DFT-PBEsol gives Ti4AlC2S (P-6m2) an elastic constant C33 of 309.5 GPa, an elastic constant C44 of 139.5 GPa, a Poisson's ratio (Hill average) of 0.181, a longitudinal speed of sound in a polycrystal of 8.761 km/s, a transverse speed of sound in a polycrystal of 5.466 km/s and an elastic Debye temperature of 765.0 K.
DFT-PBEsol predicts that hexagonal Mg4Rh2SnGe (P-6m2) has an elastic constant C33 of 125.9 GPa, an elastic constant C44 of 46.11 GPa, a Poisson's ratio (Hill average) of 0.285, a longitudinal speed of sound in a polycrystal of 5.230 km/s, a transverse speed of sound in a polycrystal of 2.868 km/s and an elastic Debye temperature of 362.6 K.
DFT-PBEsol predicts that tetragonal WMoPt4 (P4/mmm) has an elastic constant C33 of 453.8 GPa, an elastic constant C44 of 120.2 GPa, a Poisson's ratio (Hill average) of 0.306, a longitudinal speed of sound in a polycrystal of 4.862 km/s, a transverse speed of sound in a polycrystal of 2.569 km/s and an elastic Debye temperature of 346.4 K.
DFT-PBEsol gives tetragonal Ba2Au4AlGe3 (P-4m2) an elastic constant C33 of 109.2 GPa, an elastic constant C44 of 42.55 GPa and a Poisson's ratio (Hill average) of 0.312.
DFT-PBEsol gives tetragonal FeAlGe (P4/nmm) an elastic constant C33 of 291.3 GPa, an elastic constant C44 of 61.24 GPa, a Poisson's ratio (Hill average) of 0.269, a longitudinal speed of sound in a polycrystal of 6.335 km/s, a transverse speed of sound in a polycrystal of 3.563 km/s and an elastic Debye temperature of 490.1 K.
DFT-PBEsol gives PtAu2Zn (P4mm) an elastic constant C33 of 198.7 GPa, an elastic constant C44 of 50.29 GPa and a Poisson's ratio (Hill average) of 0.397.
DFT-PBEsol gives Y3PSb2 (I4/mmm) an elastic constant C33 of 177.6 GPa, an elastic constant C44 of 27.41 GPa, a Poisson's ratio (Hill average) of 0.252, a longitudinal speed of sound in a polycrystal of 4.749 km/s, a transverse speed of sound in a polycrystal of 2.737 km/s and an elastic Debye temperature of 303.8 K.
DFT-r2SCAN gives hexagonal Ti3Nb3GeSi2 (P-62m) an elastic constant C33 of 250.4 GPa, an elastic constant C44 of 105.5 GPa, a Poisson's ratio (Hill average) of 0.279, a longitudinal speed of sound in a polycrystal of 6.820 km/s, a transverse speed of sound in a polycrystal of 3.775 km/s and an elastic Debye temperature of 496.4 K.
DFT-PBEsol predicts that ScPd7As2 (I4/mmm) has an elastic constant C33 of 206.2 GPa, an elastic constant C44 of 68.31 GPa, a Poisson's ratio (Hill average) of 0.365, a longitudinal speed of sound in a polycrystal of 4.840 km/s, a transverse speed of sound in a polycrystal of 2.229 km/s and an elastic Debye temperature of 297.1 K.
DFT-PBEsol predicts that tetragonal Y3Au2Zn (P4/mmm) has an elastic constant C33 of 123.1 GPa, an elastic constant C44 of 40.35 GPa, a Poisson's ratio (Hill average) of 0.313, a longitudinal speed of sound in a polycrystal of 3.817 km/s, a transverse speed of sound in a polycrystal of 1.990 km/s and an elastic Debye temperature of 236.1 K.
DFT-r2SCAN gives hexagonal Zr3Rh2PdAl3 (P-62m) an elastic constant C33 of 162.9 GPa, an elastic constant C44 of 83.99 GPa, a Poisson's ratio (Hill average) of 0.354, a longitudinal speed of sound in a polycrystal of 5.582 km/s, a transverse speed of sound in a polycrystal of 2.655 km/s and an elastic Debye temperature of 343.7 K.
DFT-PBEsol predicts that Lu3Ru2Ni (P4/mmm) has an elastic constant C33 of 218.1 GPa, an elastic constant C44 of 49.16 GPa, a Poisson's ratio (Hill average) of 0.301, a longitudinal speed of sound in a polycrystal of 4.074 km/s, a transverse speed of sound in a polycrystal of 2.175 km/s and an elastic Debye temperature of 278.4 K.
DFT-PBEsol gives tetragonal NbRu5Al4 (P4/mmm) an elastic constant C33 of 367.5 GPa, an elastic constant C44 of 114.6 GPa, a Poisson's ratio (Hill average) of 0.284, a longitudinal speed of sound in a polycrystal of 6.614 km/s, a transverse speed of sound in a polycrystal of 3.633 km/s and an elastic Debye temperature of 503.8 K.
DFT-PBEsol predicts that Pd4Si (P4/nbm) has an elastic constant C33 of 228.2 GPa, an elastic constant C44 of 28.62 GPa, a Poisson's ratio (Hill average) of 0.398, a longitudinal speed of sound in a polycrystal of 4.829 km/s, a transverse speed of sound in a polycrystal of 1.990 km/s and an elastic Debye temperature of 273.6 K. Experimentally, Pd4Si (amorphous) has a Poisson's ratio of 0.416 (293 K).
DFT-PBEsol gives B82-Zr2Al (P63/mmc) an elastic constant C33 of 202.3 GPa, an elastic constant C44 of 59.90 GPa, a Poisson's ratio (Hill average) of 0.278, a longitudinal speed of sound in a polycrystal of 5.667 km/s, a transverse speed of sound in a polycrystal of 3.141 km/s and an elastic Debye temperature of 384.0 K.
DFT-PBEsol predicts that Sn4S5 (I4/m) has an elastic constant C33 of 116.5 GPa, an elastic constant C44 of 13.99 GPa, a Poisson's ratio (Hill average) of 0.322, a longitudinal speed of sound in a polycrystal of 4.078 km/s, a transverse speed of sound in a polycrystal of 2.090 km/s and an elastic Debye temperature of 242.3 K.
DFT-r2SCAN gives tetragonal BeCdSn2P4 (I-4) an elastic constant C33 of 113.7 GPa, an elastic constant C44 of 53.43 GPa, a Poisson's ratio (Hill average) of 0.259, a longitudinal speed of sound in a polycrystal of 5.349 km/s, a transverse speed of sound in a polycrystal of 3.050 km/s and an elastic Debye temperature of 357.2 K.
DFT-PBEsol gives trigonal Mg2Y3In (P-3m1) an elastic constant C33 of 120.2 GPa, an elastic constant C44 of 25.94 GPa, a Poisson's ratio (Hill average) of 0.258, a longitudinal speed of sound in a polycrystal of 4.471 km/s, a transverse speed of sound in a polycrystal of 2.553 km/s and an elastic Debye temperature of 285.1 K.
DFT-PBEsol predicts that CaIrSn (P4/nmm) has an elastic constant C33 of 107.6 GPa, an elastic constant C44 of 21.18 GPa, a Poisson's ratio (Hill average) of 0.283, a longitudinal speed of sound in a polycrystal of 3.747 km/s, a transverse speed of sound in a polycrystal of 2.061 km/s and an elastic Debye temperature of 242.1 K.
DFT-HSE06 predicts that TaW3GeSi7 (P4mm) has an elastic constant C33 of 530.5 GPa, an elastic constant C44 of 220.8 GPa and a Poisson's ratio (Hill average) of 0.196.
DFT-HSE06 predicts that WPd9Zn2 (P4/mmm) has an elastic constant C33 of 216.8 GPa, an elastic constant C44 of 88.73 GPa and a Poisson's ratio (Hill average) of 0.322.
DFT-PBEsol predicts that tetragonal Ca4AuZn (P4/mmm) has an elastic constant C33 of 43.33 GPa, an elastic constant C44 of 15.48 GPa, a Poisson's ratio (Hill average) of 0.273, a longitudinal speed of sound in a polycrystal of 3.518 km/s, a transverse speed of sound in a polycrystal of 1.965 km/s and an elastic Debye temperature of 212.6 K.
DFT-PBEsol gives SrZnSi (P-6m2) an elastic constant C33 of 91.47 GPa, an elastic constant C44 of 32.34 GPa, a Poisson's ratio (Hill average) of 0.209, a longitudinal speed of sound in a polycrystal of 5.029 km/s, a transverse speed of sound in a polycrystal of 3.051 km/s and an elastic Debye temperature of 351.7 K.
DFT-PBEsol predicts that rhombohedral Ta3In2Se6 (R32) has an elastic constant C33 of 89.42 GPa, an elastic constant C44 of 22.70 GPa, a Poisson's ratio (Hill average) of 0.243, a longitudinal speed of sound in a polycrystal of 3.530 km/s, a transverse speed of sound in a polycrystal of 2.056 km/s and an elastic Debye temperature of 239.1 K.